YNi2B2C [I4/mmm], (100) surface, 5.3 Å film by rev-vdW-DF2 -> work function 4.3 eV